Simulation summary

Crystal  Symmetry  Case  Functional  Remark  Result
monoclinic hafnium(IV) oxide  P21/c  Ba-Cu pair (Ba_Hf–Cu_i), charge +1, spin 1, about C1 symmetry, nucleus: O with 1 Cu at 1.93 Å and 3 Hf at 2.12 to 2.19 Å, 1.93 Å from the atom with the most spin  HSE06 hybrid DFT  -  isotropic hyperfine parameter a for ¹⁷O -17.4 MHz; uniaxial hyperfine constant b of the oxygen-17 nucleus (A∥ = a + 2b) -8.89 MHz; ¹⁷O quadrupole coupling constant -3.10 MHz; ηQ 0.64; spin density integrated over the atom's Voronoi cell 0.097 electrons; spin-up minus spin-down s occupation in the atom's PAW sphere 0.005 electrons
sapphire (aluminum(III) oxide)  -  Hf-Hf pair (Hf_Al–Hf_Al), charge -1, spin 1/2, about Ci symmetry, nucleus: O with 2 Al at 1.74 to 1.83 Å and 2 Hf at 2.09 to 2.11 Å, 2.09 Å from the atom with the most spin, mean of 2 alike  r²SCAN on HSE06 geometries  in a test radical the isotropic part was over 25% off the all-electron value  isotropic hyperfine parameter a for ¹⁷O -4.46 MHz; uniaxial hyperfine constant b of the oxygen-17 nucleus (A∥ = a + 2b) -3.92 MHz